Computed values

CuAu-I ordered In0.5Ga0.5As, indium-on-arsenic antisite defect (In_As), ordered alloy, ground-state structure in each charge state
functional: HSE06
remark: the spin is unsure; not checked against measurements
ΔE^f (q = +1, E_F = E_v, hydrostatic, ΔV/V_0 = -1.5%): 95 meV
ΔE^f (q = +1, E_F = E_v, hydrostatic, ΔV/V_0 = +1.5%): -97 meV
formation enthalpy change of the defect in charge state +1 with +2% equibiaxial strain in the (001) plane, Fermi energy at the valence-band edge: -167 meV
E_form(ε = -1%) − E_form(ε = 0), uniaxial σ ∥ [100] in tetragonal indexing, q = +1, E_F = E_V, lowest-energy orientation: -12 meV
E_form(ε = +1%) − E_form(ε = 0), uniaxial σ ∥ [100] in tetragonal indexing, q = +1, E_F = E_V, lowest-energy orientation: -77 meV

alpha-quartz SiO2 in P3221, No. 154, vacancy-phosphorus pair (V_Si–P_Si), lowest-energy configuration for each charge state
functional: HSE06
remark: depends on the cell's size; the supercell may bias an open shell's anisotropy; not checked against measurements
ΔE^f (q = +1, E_F = E_v, hydrostatic, ΔV/V_0 = -1.5%): -84 meV
ΔE^f (q = +1, E_F = E_v, hydrostatic, ΔV/V_0 = +1.5%): 124 meV
formation enthalpy change of the defect in charge state +1 with -2% equibiaxial strain in the (001) plane, Fermi energy at the valence-band edge: 29 meV
formation energy at -1% strain under [100] uniaxial stress relative to the unstrained crystal, charge state +1, energetically most favourable orientation, Fermi level at the valence band maximum: -67 meV
formation energy at +1% strain under [100] uniaxial stress relative to the unstrained crystal, charge state +1, energetically most favourable orientation, Fermi level at the valence band maximum: -33 meV

C in Fd-3m, No. 227, carbon-magnesium pair (C_i–Mg_C), lowest-energy configuration for each charge state
functional: HSE06
ΔE^f (q = -2, E_F = E_v, hydrostatic, ΔV/V_0 = -1.5%): 870 meV
ΔE^f (q = -2, E_F = E_v, hydrostatic, ΔV/V_0 = +1.5%): -854 meV
change in defect formation energy at -2% biaxial strain in the (001) plane, most favorable orientation, charge state -2, Fermi level at the VBM: 781 meV
change in defect formation energy at +2% biaxial strain in the (001) plane, most favorable orientation, charge state -2, Fermi level at the VBM: -2980 meV
formation energy at -1% strain under [110] uniaxial stress relative to the unstrained crystal, charge state -2, energetically most favourable orientation, Fermi level at the valence band maximum: 108 meV
formation energy at +1% strain under [110] uniaxial stress relative to the unstrained crystal, charge state -2, energetically most favourable orientation, Fermi level at the valence band maximum: -799 meV

m-HfO2, tungsten-sulfur pair (W_Hf–S_O), lowest-energy configuration for each charge state
functional: HSE06
remark: not checked against measurements
ΔE^f (q = +2, E_F = E_v, hydrostatic, ΔV/V_0 = -1.5%): -29 meV
ΔE^f (q = +2, E_F = E_v, hydrostatic, ΔV/V_0 = +1.5%): -27 meV
formation enthalpy change of the defect in charge state +2 with -2% equibiaxial strain in the (001) plane, Fermi energy at the valence-band edge: 193 meV
formation enthalpy change of the defect in charge state +2 with +2% equibiaxial strain in the (001) plane, Fermi energy at the valence-band edge: -342 meV
ΔE_f (q = +2, E_F = E_VBM) at -1% strain under uniaxial stress along [100]: -76 meV
ΔE_f (q = +2, E_F = E_VBM) at +1% strain under uniaxial stress along [100]: 62 meV

m-ZrO2, scandium-chlorine pair (Sc_Zr–Cl_O), lowest-energy configuration for each charge state
functional: HSE06
remark: the supercell may bias an open shell's anisotropy; unreliable, as a carrier is only weakly bound; not checked against measurements
ΔE^f (q = -1, E_F = E_v, hydrostatic, ΔV/V_0 = -1.5%): 126 meV
ΔE^f (q = -1, E_F = E_v, hydrostatic, ΔV/V_0 = +1.5%): -156 meV
formation enthalpy change of the defect in charge state -1 with +2% equibiaxial strain in the (001) plane, Fermi energy at the valence-band edge: -432 meV
ΔE_f (q = -1, E_F = E_VBM) at -1% strain under uniaxial stress along [100]: 65 meV
ΔE_f (q = -1, E_F = E_VBM) at +1% strain under uniaxial stress along [100]: -73 meV

4H-SiC in P63mc, No. 186, gallium-fluorine pair (Ga_Si–F_C), lowest-energy configuration for each charge state
functional: HSE06
remark: not checked against measurements
change in defect formation energy at -1.5% volumetric strain under hydrostatic deformation, charge state 0: 179 meV
change in defect formation energy at +1.5% volumetric strain under hydrostatic deformation, charge state 0: -180 meV
change in defect formation energy at -2% biaxial strain in the (001) plane for charge state 0: 39 meV
change in defect formation energy at +2% biaxial strain in the (001) plane for charge state 0: -201 meV
change in defect formation energy at -1% strain under uniaxial stress along [100] for charge state 0, most favorable orientation: -68 meV
change in defect formation energy at +1% strain under uniaxial stress along [100] for charge state 0, most favorable orientation: -76 meV

ZB InP, selenium-phosphorus pair (Se_P–P_In), lowest-energy configuration for each charge state
functional: HSE06
ΔE^f (q = +1, E_F = E_v, hydrostatic, ΔV/V_0 = -1.5%): -4 meV
ΔE^f (q = +1, E_F = E_v, hydrostatic, ΔV/V_0 = +1.5%): 1 meV
change in defect formation energy at -2% biaxial strain in the (001) plane, most favorable orientation, charge state +1, Fermi level at the VBM: 42 meV
change in defect formation energy at +2% biaxial strain in the (001) plane, most favorable orientation, charge state +1, Fermi level at the VBM: 106 meV
formation energy at -1% strain under [110] uniaxial stress relative to the unstrained crystal, charge state +1, energetically most favourable orientation, Fermi level at the valence band maximum: -9 meV
formation energy at +1% strain under [110] uniaxial stress relative to the unstrained crystal, charge state +1, energetically most favourable orientation, Fermi level at the valence band maximum: -30 meV

B1 MgO, boron-aluminum pair (B_Mg–Al_Mg), lowest-energy configuration for each charge state
functional: HSE06
remark: the supercell may bias an open shell's anisotropy; not checked against measurements
ΔE^f (q = +1, E_F = E_v, hydrostatic, ΔV/V_0 = -1.5%): -37 meV
ΔE^f (q = +1, E_F = E_v, hydrostatic, ΔV/V_0 = +1.5%): 31 meV
change in defect formation energy at -2% biaxial strain in the (001) plane, most favorable orientation, charge state +1, Fermi level at the VBM: -77 meV
change in defect formation energy at +2% biaxial strain in the (001) plane, most favorable orientation, charge state +1, Fermi level at the VBM: 34 meV
formation energy at -1% strain under [110] uniaxial stress relative to the unstrained crystal, charge state +1, energetically most favourable orientation, Fermi level at the valence band maximum: -45 meV
formation energy at +1% strain under [110] uniaxial stress relative to the unstrained crystal, charge state +1, energetically most favourable orientation, Fermi level at the valence band maximum: 11 meV

beta-Ga2O3 in C2/m, No. 12, silicon-magnesium pair (Si_Ga–Mg_Ga), lowest-energy configuration for each charge state
functional: HSE06
remark: the supercell may bias an open shell's anisotropy; not checked against measurements
ΔE^f (q = +1, E_F = E_v, hydrostatic, ΔV/V_0 = -1.5%): -14 meV
ΔE^f (q = +1, E_F = E_v, hydrostatic, ΔV/V_0 = +1.5%): 7 meV
formation enthalpy change of the defect in charge state +1 with -2% equibiaxial strain in the (001) plane, Fermi energy at the valence-band edge: -8 meV
formation enthalpy change of the defect in charge state +1 with +2% equibiaxial strain in the (001) plane, Fermi energy at the valence-band edge: 86 meV
ΔE_f (q = +1, E_F = E_VBM) at -1% strain under uniaxial stress along [100]: 7 meV
ΔE_f (q = +1, E_F = E_VBM) at +1% strain under uniaxial stress along [100]: -6 meV

α-Al2O3, iron at an interstitial site (Fe_i), lowest-energy configuration for each charge state
functional: HSE06
remark: the supercell may bias an open shell's anisotropy; not checked against measurements
ΔE^f (q = +3, E_F = E_v, hydrostatic, ΔV/V_0 = -1.5%): 325 meV
ΔE^f (q = +3, E_F = E_v, hydrostatic, ΔV/V_0 = +1.5%): -315 meV
formation enthalpy change of the defect in charge state +3 with -2% equibiaxial strain in the (001) plane, Fermi energy at the valence-band edge: 521 meV
formation enthalpy change of the defect in charge state +3 with +2% equibiaxial strain in the (001) plane, Fermi energy at the valence-band edge: 172 meV
ΔE_f (q = +3, E_F = E_VBM) at -1% strain under uniaxial stress along [100]: 88 meV
ΔE_f (q = +3, E_F = E_VBM) at +1% strain under uniaxial stress along [100]: 32 meV

rock-salt ZrN in Fm-3m, Ni on Zr's site
functional: PBEsol
remark: not checked against measurements
change in defect formation energy at -1.5% volumetric strain under hydrostatic deformation: -25 meV
change in defect formation energy at +1.5% volumetric strain under hydrostatic deformation: 16 meV
ΔE_f at -2% biaxial strain in the (001) plane: -140 meV
ΔE_f at +2% biaxial strain in the (001) plane: -40 meV
strain-induced shift in formation energy, uniaxial stress along [100], ε = -1%: -25 meV
strain-induced shift in formation energy, uniaxial stress along [100], ε = +1%: -4 meV

ordered Hf0.5Zr0.5O2 in Pc, No. 7, silicon-silicon pair (Si_Hf–Si_Hf), ordered alloy, ground-state structure in each charge state
functional: HSE06
remark: not checked against measurements
change in defect formation energy at -1.5% volumetric strain under hydrostatic deformation, charge state 0: -191 meV
change in defect formation energy at +1.5% volumetric strain under hydrostatic deformation, charge state 0: 155 meV
change in defect formation energy at -2% biaxial strain in the (001) plane for charge state 0: -150 meV
strain-induced shift in formation energy for charge state q = 0, uniaxial stress along [100], ε = -1%: 103 meV
strain-induced shift in formation energy for charge state q = 0, uniaxial stress along [100], ε = +1%: -136 meV

cubic BN, sulfur-sulfur pair (S_N–S_N), lowest-energy configuration for each charge state
functional: HSE06
remark: the pair may not be bound; not checked against measurements
ΔE^f (q = +2, E_F = E_v, hydrostatic, ΔV/V_0 = -1.5%): 714 meV
ΔE^f (q = +2, E_F = E_v, hydrostatic, ΔV/V_0 = +1.5%): -697 meV
change in defect formation energy at -2% biaxial strain in the (001) plane, most favorable orientation, charge state +2, Fermi level at the VBM: 1706 meV
change in defect formation energy at +2% biaxial strain in the (001) plane, most favorable orientation, charge state +2, Fermi level at the VBM: -1072 meV
formation energy at -1% strain under [110] uniaxial stress relative to the unstrained crystal, charge state +2, energetically most favourable orientation, Fermi level at the valence band maximum: 463 meV
formation energy at +1% strain under [110] uniaxial stress relative to the unstrained crystal, charge state +2, energetically most favourable orientation, Fermi level at the valence band maximum: -284 meV

diamond-cubic Ge in Fd-3m, Fe on Ge's site, in its lowest form at each charge
functional: HSE06
remark: the spin is unsure
ΔE^f (q = -1, E_F = E_v, hydrostatic, ΔV/V_0 = -1.5%): 14 meV
ΔE^f (q = -1, E_F = E_v, hydrostatic, ΔV/V_0 = +1.5%): -15 meV
change in defect formation energy at -2% biaxial strain in the (001) plane, most favorable orientation, charge state -1, Fermi level at the VBM: -102 meV
change in defect formation energy at +2% biaxial strain in the (001) plane, most favorable orientation, charge state -1, Fermi level at the VBM: -222 meV
formation energy at -1% strain under [110] uniaxial stress relative to the unstrained crystal, charge state -1, energetically most favourable orientation, Fermi level at the valence band maximum: -66 meV
formation energy at +1% strain under [110] uniaxial stress relative to the unstrained crystal, charge state -1, energetically most favourable orientation, Fermi level at the valence band maximum: -54 meV

c-Si, gallium-gold pair (Ga_Si–Au_Si), lowest-energy configuration for each charge state
functional: HSE06
remark: the spin is unsure
change in defect formation energy at -1.5% volumetric strain under hydrostatic deformation, charge state 0: 68 meV
change in defect formation energy at +1.5% volumetric strain under hydrostatic deformation, charge state 0: -69 meV
strain-induced change in formation energy of the defect in charge state 0, most favourable orientation, (001) biaxial strain of -2%: 66 meV
strain-induced change in formation energy of the defect in charge state 0, most favourable orientation, (001) biaxial strain of +2%: -158 meV
change in defect formation energy at -1% strain under uniaxial stress along [110] for charge state 0, most favorable orientation: -14 meV
change in defect formation energy at +1% strain under uniaxial stress along [110] for charge state 0, most favorable orientation: -61 meV

wurtzite GaN, scandium-fluorine pair (Sc_Ga–F_N), lowest-energy configuration for each charge state
functional: HSE06
remark: not checked against measurements
ΔE^f (q = +2, E_F = E_v, hydrostatic, ΔV/V_0 = -1.5%): 205 meV
ΔE^f (q = +2, E_F = E_v, hydrostatic, ΔV/V_0 = +1.5%): -204 meV
formation enthalpy change of the defect in charge state +2 with -2% equibiaxial strain in the (001) plane, Fermi energy at the valence-band edge: 599 meV
formation enthalpy change of the defect in charge state +2 with +2% equibiaxial strain in the (001) plane, Fermi energy at the valence-band edge: -355 meV
formation energy at -1% strain under [100] uniaxial stress relative to the unstrained crystal, charge state +2, energetically most favourable orientation, Fermi level at the valence band maximum: 171 meV
formation energy at +1% strain under [100] uniaxial stress relative to the unstrained crystal, charge state +2, energetically most favourable orientation, Fermi level at the valence band maximum: -37 meV

HfSiO4 in I41/amd, Co on Hf's site, in its lowest form at each charge
functional: HSE06
remark: the supercell may bias an open shell's anisotropy; not checked against measurements
ΔE^f (q = -2, E_F = E_v, hydrostatic, ΔV/V_0 = -1.5%): 63 meV
ΔE^f (q = -2, E_F = E_v, hydrostatic, ΔV/V_0 = +1.5%): -82 meV
formation enthalpy change of the defect in charge state -2 with -2% equibiaxial strain in the (001) plane, Fermi energy at the valence-band edge: -53 meV
formation enthalpy change of the defect in charge state -2 with +2% equibiaxial strain in the (001) plane, Fermi energy at the valence-band edge: -101 meV
formation energy at -1% strain under [100] uniaxial stress relative to the unstrained crystal, charge state -2, energetically most favourable orientation, Fermi level at the valence band maximum: -14 meV
formation energy at +1% strain under [100] uniaxial stress relative to the unstrained crystal, charge state -2, energetically most favourable orientation, Fermi level at the valence band maximum: -22 meV

wurtzite AlN in P63mc, Li on Al's site next to Mg on Al's site, in its lowest form at each charge
functional: HSE06
remark: the spin is unsure; not checked against measurements
change in defect formation energy at -1.5% volumetric strain under hydrostatic deformation, charge state 0: 181 meV
change in defect formation energy at +1.5% volumetric strain under hydrostatic deformation, charge state 0: -188 meV
change in defect formation energy at -2% biaxial strain in the (001) plane for charge state 0: 418 meV
change in defect formation energy at +2% biaxial strain in the (001) plane for charge state 0: -535 meV
change in defect formation energy at -1% strain under uniaxial stress along [100] for charge state 0, most favorable orientation: 77 meV
change in defect formation energy at +1% strain under uniaxial stress along [100] for charge state 0, most favorable orientation: -93 meV

bixbyite In2O3 in Ia-3, No. 206, zinc-nitrogen pair (Zn_In–N_O), lowest-energy configuration for each charge state
functional: HSE06
remark: the supercell may bias an open shell's anisotropy; not checked against measurements
ΔE^f (q = +2, E_F = E_v, hydrostatic, ΔV/V_0 = -1.5%): 80 meV
ΔE^f (q = +2, E_F = E_v, hydrostatic, ΔV/V_0 = +1.5%): -88 meV
change in defect formation energy at -2% biaxial strain in the (001) plane, most favorable orientation, charge state +2, Fermi level at the VBM: 19 meV
change in defect formation energy at +2% biaxial strain in the (001) plane, most favorable orientation, charge state +2, Fermi level at the VBM: -158 meV
formation energy at -1% strain under [110] uniaxial stress relative to the unstrained crystal, charge state +2, energetically most favourable orientation, Fermi level at the valence band maximum: -26 meV
formation energy at +1% strain under [110] uniaxial stress relative to the unstrained crystal, charge state +2, energetically most favourable orientation, Fermi level at the valence band maximum: -40 meV

zircon-type ZrSiO4, lanthanum-fluorine pair (La_Zr–F_O), lowest-energy configuration for each charge state
functional: HSE06
remark: the supercell may bias an open shell's anisotropy; not checked against measurements
ΔE^f (q = +1, E_F = E_v, hydrostatic, ΔV/V_0 = -1.5%): 382 meV
ΔE^f (q = +1, E_F = E_v, hydrostatic, ΔV/V_0 = +1.5%): -374 meV
formation enthalpy change of the defect in charge state +1 with -2% equibiaxial strain in the (001) plane, Fermi energy at the valence-band edge: 560 meV
formation enthalpy change of the defect in charge state +1 with +2% equibiaxial strain in the (001) plane, Fermi energy at the valence-band edge: -470 meV
formation energy at -1% strain under [100] uniaxial stress relative to the unstrained crystal, charge state +1, energetically most favourable orientation, Fermi level at the valence band maximum: 100 meV
formation energy at +1% strain under [100] uniaxial stress relative to the unstrained crystal, charge state +1, energetically most favourable orientation, Fermi level at the valence band maximum: -150 meV

cubic ZnS, substitutional nickel impurity at the zinc site (Ni_Zn), lowest-energy configuration for each charge state
functional: HSE06
remark: not checked against measurements
change in defect formation energy at -1.5% volumetric strain under hydrostatic deformation, charge state 0: -13 meV
change in defect formation energy at +1.5% volumetric strain under hydrostatic deformation, charge state 0: 12 meV
strain-induced change in formation energy of the defect in charge state 0, most favourable orientation, (001) biaxial strain of -2%: -28 meV
strain-induced change in formation energy of the defect in charge state 0, most favourable orientation, (001) biaxial strain of +2%: -10 meV
change in defect formation energy at -1% strain under uniaxial stress along [110] for charge state 0, most favorable orientation: -12 meV
change in defect formation energy at +1% strain under uniaxial stress along [110] for charge state 0, most favorable orientation: -13 meV

wurtzite ZnO in P63mc, No. 186, substitutional vanadium impurity at the zinc site, lowest-energy configuration for each charge state
functional: HSE06
remark: not checked against measurements
ΔE^f (q = +1, E_F = E_v, hydrostatic, ΔV/V_0 = -1.5%): 35 meV
ΔE^f (q = +1, E_F = E_v, hydrostatic, ΔV/V_0 = +1.5%): -34 meV
formation enthalpy change of the defect in charge state +1 with -2% equibiaxial strain in the (001) plane, Fermi energy at the valence-band edge: 94 meV
formation enthalpy change of the defect in charge state +1 with +2% equibiaxial strain in the (001) plane, Fermi energy at the valence-band edge: -105 meV
formation energy at -1% strain under [100] uniaxial stress relative to the unstrained crystal, charge state +1, energetically most favourable orientation, Fermi level at the valence band maximum: 31 meV
formation energy at +1% strain under [100] uniaxial stress relative to the unstrained crystal, charge state +1, energetically most favourable orientation, Fermi level at the valence band maximum: 2 meV

zinc-blende CdTe in F-43m, W on Cd's site, in its lowest form at each charge
functional: HSE06
remark: not checked against measurements
ΔE^f (q = +1, E_F = E_v, hydrostatic, ΔV/V_0 = -1.5%): -11 meV
ΔE^f (q = +1, E_F = E_v, hydrostatic, ΔV/V_0 = +1.5%): 10 meV
change in defect formation energy at -2% biaxial strain in the (001) plane, most favorable orientation, charge state +1, Fermi level at the VBM: -31 meV
change in defect formation energy at +2% biaxial strain in the (001) plane, most favorable orientation, charge state +1, Fermi level at the VBM: 40 meV
formation energy at -1% strain under [110] uniaxial stress relative to the unstrained crystal, charge state +1, energetically most favourable orientation, Fermi level at the valence band maximum: 22 meV
formation energy at +1% strain under [110] uniaxial stress relative to the unstrained crystal, charge state +1, energetically most favourable orientation, Fermi level at the valence band maximum: -10 meV

hexagonal La2O3 in P-3m1, F on O's site next to Y on La's site, in its lowest form at each charge
functional: HSE06
remark: not checked against measurements
ΔE^f (q = +1, E_F = E_v, hydrostatic, ΔV/V_0 = -1.5%): -40 meV
ΔE^f (q = +1, E_F = E_v, hydrostatic, ΔV/V_0 = +1.5%): 31 meV
formation enthalpy change of the defect in charge state +1 with -2% equibiaxial strain in the (001) plane, Fermi energy at the valence-band edge: -31 meV
formation enthalpy change of the defect in charge state +1 with +2% equibiaxial strain in the (001) plane, Fermi energy at the valence-band edge: 106 meV
formation energy at -1% strain under [100] uniaxial stress relative to the unstrained crystal, charge state +1, energetically most favourable orientation, Fermi level at the valence band maximum: 19 meV
formation energy at +1% strain under [100] uniaxial stress relative to the unstrained crystal, charge state +1, energetically most favourable orientation, Fermi level at the valence band maximum: 15 meV